DFT results

trigonal titanium ditelluride (0001)/orthorhombic lead(II) oxide (100) interface / r2SCAN+rVV10 / closest atomic contact across the interface 3.72 angstrom / potential step due to the interface dipole 0.33 eV
Mo0.75W0.25Te2 on WTeS / r2SCAN+rVV10 with HSE06 band edges / conduction band offset ΔE$_{c}$ (positive if lower in WTeS) 0.624 eV